Simulation summary

| Crystal | Symmetry | System | Theory | Result |
|---|---|---|---|---|
| Si3C | Pmn21 | - | PBEsol | lattice parameter along the a axis 3.360 angstrom; lattice constant b 5.776 angstrom; lattice parameter c 6.050 angstrom; D<sub>calc</sub> 2.723 g/cm^3; avg. NN distance r<sub>NN</sub> 1.924 angstrom; closest atom–atom distance 1.905 angstrom |
| Mo1 Se1 Te1 | P3m1, no. 156 | - | rev-vdW-DF2 | lattice parameter along the a axis 3.418 angstrom; lattice parameter c 27.07 angstrom; D<sub>calc</sub> 7.336 g/cm^3; avg. NN distance r<sub>NN</sub> 2.611 angstrom; average layer-to-layer distance 6.767 angstrom |
| Hf3S2Se3Te | P3m1 | As substituting for S (site 2 of 2), 1 in 8 | PBE+D3(BJ) | lattice parameter along the a axis 3.692 angstrom; lattice parameter c 18.13 angstrom; mean distance between the dopant and its 3 nearest neighbours 2.658 angstrom; change in cell volume per atom -0.604 % |
| Al1 Ga1 O3 | R-3, no. 148 | silicon-on-gallium substitution (SiGa), 1 of 8 replaced | PBE | lattice parameter along the a axis 4.940 angstrom; lattice parameter c 13.41 angstrom; mean distance between the dopant and its 6 nearest neighbours 1.868 angstrom; change in cell volume per atom 0.319 % |